At the RPA (VASP, k points: 16) level, O_ads on (111)-oriented Ni shows an O chemisorption energy at 1/4 ML of -2.19 eV.
According to r²SCAN (VASP, free layers: 2, k points: 12, layers: 4), the +4%-strained Ru/Os/Pd(111) surface (one Ru layer) with adsorbed oxygen has an O chemisorption energy at 1/4 ML of -3.37 eV, a ΔE_ads(O, 1/4 → 1/2 ML) of -2.47 eV and an incremental adsorption energy of O from 1/2 to 1 ML coverage of -2.21 eV.
According to the mean of r²SCAN and BEEF-vdW, O-covered Ir(111) under a strain of +4% has an O chemisorption energy at 1/4 ML of -1.99 eV, a ΔE_ads(O, 1/4 → 1/2 ML) of -1.44 eV, an incremental adsorption energy of O from 1/2 to 1 ML coverage of -0.92 eV, a work function change at 1/4 ML of 0.01 eV and a surface–subsurface layer swap energy with adsorbed O of 0.00 eV atom⁻¹.